La2WO6 in P212121, (102) surface plane, against: GaAs by band alignment (HSE06, as a correction to r2SCAN) (remark: about 0.5 eV more on a face of like energy) -> barrier for holes from GaAs by HSE06 1.62 eV
CaLaNiTaO6 in P21, (102) surface plane, against: GaAs by band alignment (HSE06, as a correction to r2SCAN+U) (remark: about 1.3 eV more on a face of like energy) -> barrier for holes from GaAs by HSE06 0.60 eV, limiting barrier from GaAs by HSE06 at the most stable face 0.60 eV
GaMoO3 in C2/c, (22-1) surface by band alignment (HSE06, as a correction to r2SCAN+U) (remark: about 1.3 eV less on a face of like energy) -> barrier for holes from GaAs by HSE06 0.33 eV, limiting barrier from GaAs by HSE06 at the most stable face 0.33 eV
CaYNiTaO6 in Pc, (010) surface, against: GaAs by band alignment (HSE06, as a correction to r2SCAN+U) (remark: about 0.4 eV less on a face of like energy) -> barrier for holes from GaAs by HSE06 2.37 eV